Computed values

Compound; Space group; Case; Method; Remark; Result
non-crystalline In–Ga–Zn oxide with [In]:[Ga]:[Zn] = 1:1:2; -; "O atom (bonded to 2 Ga and 1 Zn; 2.85 Å from the defect) (the lower in coupling of 2 such) at interstitial H (charge -1; as a hydroxyl; nearest metals Zn at 2.5 Å, Ga at 2.5 Å, Zn at 2.6 Å, Ga at 2.7 Å and Zn at 2.8 Å)"; LAK on r2SCAN geometries; "such values missed their lab check; a learned potential made the glass; metals trap two of the electrons, and in HSE06 such forms are almost never as stable as charge +1; includes a lasting rearrangement of the glass"; quadrupole coupling C_Q of ¹⁷O 5.09 MHz
HfZrO4 (HZO); Pc, No. 7; N_i center, total magnetization (μB): 0 for q = +5, 1 for q = +4, metastable minimum for q = +4; HISS; "one charge is never the lowest (negative U); an unsure charge correction; a lower structure may be missing; such values missed their lab check"; vertical emission energy if radiative (electron capture at charge +5) 0.62 eV
wurtzite Zn0.67Mg0.33O with 8.33% Na on the cation sublattice compensated by V_O on 4.17% of O sites; -; zero external stress, random alloy modelled by one Zn28Mg16Na4O46 SQS, no domain walls; r2SCAN+rVV10; not checked against measurements; "elastic constant C11 165 GPa; elastic constant C12 98 GPa; elastic constant C13 85 GPa; elastic constant C33 148 GPa; elastic constant C44 36 GPa"
amorphous Si30B8O72 (borosilicate glass, 4 B : 15 Si); -; one NH3 molecule, at one cell's bottleneck, in a ring of 8 Si, 2 B and 10 O atoms, centred 2.02 Å from the nearest atom of the undisturbed glass, closest contact H to O 2.28 Å; r2SCAN on r2SCAN+rVV10 geometries; "not checked against measurements; the glass is a bond-switching model"; "barrier to permeation (highest point of the easiest path through the glass, relative to the free gas) 0.14 eV; barrier to diffusion (highest point of the easiest path through the glass, relative to the lowest site) 0.97 eV"